Simulation summary

Formula; Case; Theory; Remark; Result
monolayer SnGeSeTe adopting the SnS structure, with Ge and Te located above Sn and Se; relaxed from a polar initial structure; PBEsol with spin-orbit coupling; not checked against measurements; "VBM relative to the vacuum level above, at 0.80 of the Γ–X line measured from Γ -4.270 eV; conduction band minimum relative to the vacuum above (at 0.11 of the way from Y to S) -3.784 eV"
a bilayer of HfSSe (Se-Hf-S from the bottom) on HfS2 in AbC AbC stacking; sites lettered from the bottom, anions in capitals, strained to a common lattice; HSE06 on r²SCAN+rVV10 geometries; not checked against measurements; "vacuum-aligned VBM at Γ (upper-side vacuum) -6.275 eV; fraction of the VBM probability density in layer 1 from the bottom 0.00 %; fraction of the VBM probability density in layer 2 from the bottom 100 %; E_CBM(M) − E_vac (top side) -4.901 eV; share of the CBM partial charge density in layer 1 from the bottom 76 %; share of the CBM partial charge density in layer 2 from the bottom 24 %"
bilayer of MoSiGeN4 (N-Ge-N-Mo-N-Si-N from the bottom) on MoSi2N4 in AbBcBbA BcCaCcB stacking; site order bottom to top, uppercase = anion, coherently strained layers; DFT-LDA; not checked against measurements; "vacuum-aligned VBM (upper-side vacuum) -4.760 eV; conduction band edge Ec relative to the vacuum level on the upper side -3.921 eV"
a bilayer of GaSe-type GaInS2 (S-Ga-In-S from the bottom) on HfSe2 in AbC AccA stacking; sites lettered from the bottom, anions in capitals, strained to a common lattice; r²SCAN+rVV10; not checked against measurements; "vacuum-aligned VBM at Γ (upper-side vacuum) -6.225 eV; fraction of the VBM probability density in layer 1 from the bottom 100 %; fraction of the VBM probability density in layer 2 from the bottom 0.00 %; E_CBM(M) − E_vac (top side) -5.373 eV; share of the CBM partial charge density in layer 1 from the bottom 99 %; share of the CBM partial charge density in layer 2 from the bottom 1 %"
heterobilayer of PtSSe over GaS, AbbA BcA stacked, with the PtSSe layer's S, Pt and Se planes in that order going up; site order bottom to top, uppercase = anion, coherently strained layers; r²SCAN+rVV10; not checked against measurements; "valence-band maximum (VBM) energy referenced to the upper vacuum level, at a fraction 0.23 of the path from Γ to K -5.496 eV; fraction of the VBM probability density in layer 1 from the bottom 43 %; fraction of the VBM probability density in layer 2 from the bottom 57 %; EC − E_vac,top at 0.77 of the Γ→K path -4.116 eV; share of the CBM partial charge density in layer 1 from the bottom 2 %; share of the CBM partial charge density in layer 2 from the bottom 98 %"
bilayer ZnCl₂ with CdI₂-type layers in parallel AbC BcA registry; stacking sequence read from the bottom up, capital letters denote anions; optB86b-vdW; not checked against measurements; "vacuum-aligned VBM (upper-side vacuum) -7.897 eV; conduction band edge Ec relative to the vacuum level on the upper side -3.556 eV"
HfSSe-on-HfSe₂ bilayer, AbC AbC stacked, with the HfSSe layer ordered Se-Hf-S upward; site order bottom to top, uppercase = anion, coherently strained layers; rev-vdW-DF2; not checked against measurements; "vacuum-aligned VBM (upper-side vacuum) -5.558 eV; conduction band edge Ec relative to the vacuum level on the upper side -5.201 eV"
bilayer of WSiGeN4 (N-Ge-N-W-N-Si-N from the bottom) on WSiGeN4 (N-Si-N-W-N-Ge-N from the bottom) in AbBcBbA BaAcAaB stacking; stacking sequence read from the bottom up, capital letters denote anions; rev-vdW-DF2; not checked against measurements; "vacuum-aligned VBM (upper-side vacuum) -5.082 eV; conduction band edge Ec relative to the vacuum level on the upper side -3.546 eV"
a bilayer of PtSSe (Se-Pt-S from the bottom) on H-MoTe2 in AbA CbA stacking; sites lettered from the bottom, anions in capitals, strained to a common lattice; HSE06 on r²SCAN+rVV10 geometries; not checked against measurements; "valence band maximum at the K point with respect to the top-surface vacuum level -6.124 eV; fraction of the VBM probability density in layer 1 from the bottom 99 %; fraction of the VBM probability density in layer 2 from the bottom 1 %; CBM at K vs. vacuum (top surface) -4.711 eV; share of the CBM partial charge density in layer 1 from the bottom 100 %; share of the CBM partial charge density in layer 2 from the bottom 0.00 %"
an SnS-type monolayer of SnSiTe2 (Si and Te above, Sn and Te below); relaxed from a polar start; PBEsol with spin-orbit coupling; "not checked against measurements; another form is lower than the polar one"; "VBM relative to the vacuum level above, at 0.78 of the Γ–X line measured from Γ -4.163 eV; EC − E_vac,top at 0.84 of the Γ→Y path -3.726 eV"
CdI₂-type ZnBr₂ layer stacked antiparallel on PtSe₂ in the AbC AcB configuration; site order bottom to top, uppercase = anion, coherently strained layers; HSE06 on r²SCAN+rVV10 geometries; not checked against measurements; "vacuum-aligned VBM at Γ (upper-side vacuum) -5.949 eV; fraction of the VBM probability density in layer 1 from the bottom 100 %; fraction of the VBM probability density in layer 2 from the bottom 0.00 %; conduction band edge at a fraction 0.44 of the Γ→M path, referenced to the vacuum level above the slab -3.993 eV; share of the CBM partial charge density in layer 1 from the bottom 98 %; share of the CBM partial charge density in layer 2 from the bottom 2 %"
4-layer GaS with AbbA BccB CaaC AccA stacking; stacking sequence read from the bottom up, capital letters denote anions; r²SCAN+rVV10; not checked against measurements; "valence-band maximum (VBM) energy referenced to the upper vacuum level, at a fraction 0.07 of the path from Γ to K -5.977 eV; fraction of the VBM probability density in layer 1 from the bottom 13 %; fraction of the VBM probability density in layer 2 from the bottom 37 %; fraction of the VBM probability density in layer 3 from the bottom 37 %; fraction of the VBM probability density in layer 4 from the bottom 13 %; E_CBM(M) − E_vac (top side) -3.901 eV"
a parallel bilayer of Bi2SeTe2 in AbCaB AbCaB stacking; sites lettered from the bottom, anions in capitals; DFT-LDA; not checked against measurements; "vacuum-aligned VBM (upper-side vacuum) -5.300 eV; conduction band edge Ec relative to the vacuum level on the upper side -4.785 eV"
6-layer WS₂ stacked AbA BcB CaC BcB AbA BcB from bottom to top; stacking sequence read from the bottom up, capital letters denote anions; r²SCAN+rVV10; not checked against measurements; "vacuum-aligned VBM at Γ (upper-side vacuum) -5.291 eV; fraction of the VBM probability density in layer 1 from the bottom 3 %; fraction of the VBM probability density in layer 2 from the bottom 20 %; fraction of the VBM probability density in layer 3 from the bottom 39 %; fraction of the VBM probability density in layer 4 from the bottom 27 %; fraction of the VBM probability density in layer 5 from the bottom 9 %"
1L GaInTe₃ (α-In₂Se₃ prototype, bottom→top Te-Ga-Te-In-Te); relaxed from a polar start, tetrahedral metal below and octahedral metal above; DFT-LDA; not checked against measurements; "vacuum-aligned VBM (upper-side vacuum) -5.428 eV; conduction band edge Ec relative to the vacuum level on the upper side -5.268 eV"
bilayer GaSe-structure Ga₂SeTe in AbbA BccB stacking with Se faces meeting at the interface (Te-Ga-Ga-Se below, Se-Ga-Ga-Te above); stacking sequence read from the bottom up, capital letters denote anions; rev-vdW-DF2; not checked against measurements; "vacuum-aligned VBM (upper-side vacuum) -5.163 eV; conduction band edge Ec relative to the vacuum level on the upper side -4.230 eV"
monolayer of SnS-type PbSnTe₂ whose upper sublayer holds Sn and Te and whose lower sublayer holds Pb and Te; relaxed from a polar initial structure; GGA-PBEsol; "not checked against measurements; it has no polar well"; "vacuum-aligned VBM (upper-side vacuum) -4.331 eV; conduction band edge Ec relative to the vacuum level on the upper side -3.528 eV"
bilayer of GaSe-type In2SSe (S-In-In-Se from the bottom) in AbbA BccB stacking; stacking sequence read from the bottom up, capital letters denote anions; rev-vdW-DF2; not checked against measurements; "vacuum-aligned VBM (upper-side vacuum) -5.854 eV; conduction band edge Ec relative to the vacuum level on the upper side -4.790 eV"
monolayer HfSe₂ supported by a polar CuBiP₂Se₆ monolayer; √3×√3 supercell stacked on 1×1 with a 30° rotation, lattice mismatch taken up by the polar layer, whose dipole points away from the HfSe₂ on its side without Cu; r²SCAN+rVV10; not checked against measurements; "valence-band maximum (VBM) referenced to the upper vacuum level, at the zone-folded Γ point of the supercell -5.918 eV; fraction of the VBM probability density in layer 1 from the bottom 2 %; fraction of the VBM probability density in layer 2 from the bottom 98 %; conduction band minimum relative to the vacuum above, at M in the supercell's folded zone -4.969 eV; share of the CBM partial charge density in layer 1 from the bottom 2 %; share of the CBM partial charge density in layer 2 from the bottom 98 %"
stack of 6 WSe₂ monolayers in AbA BcB CaC BcB CaC AbA order; stacking sequence read from the bottom up, capital letters denote anions; DFT-LDA; not checked against measurements; "vacuum-aligned VBM (upper-side vacuum) -5.147 eV; conduction band edge Ec relative to the vacuum level on the upper side -4.201 eV"